Simulation summary

interstitial H in amorphous InGaZnO4 of low density (5.53 g/cm³), mean over sites by r²SCAN (remark: a learned potential made the glass; not checked against measurements; the RPA puts such levels lower in energy; some of its traps are shallow in r2SCAN, and may ionise in a larger cell) -> (-/+) CTL below the CBM -0.66 eV, energy of the conduction band minimum relative to the (+1/-1) transition level, after any downhill hop at each charge -0.68 eV